DFT results

PBEsol on HSE06 geometries run on monoclinic HfO2 in P21/c, F on O's site next to S on O's site, charge 0, spin 1/2, on the O site with 3 Hf at a mean 2.08 Å and the O site with 3 Hf at a mean 2.08 Å, about C1 symmetry, nucleus: Hf with 6 O at 2.03 to 2.32 Å and 1 S at 2.40 Å, 4.45 Å from the atom with the most spin (remark: hardly checked against measurements for such a metal; this charge is never the stable one; the orbital term is left out, and may be large; the isotropic part lacks core polarization) finished: ¹⁷⁷Hf isotropic hyperfine parameter a_iso = 9.06 MHz, dipolar ¹⁷⁷Hf hyperfine coupling constant T (A∥ = a_iso + 2T) = 0.46 MHz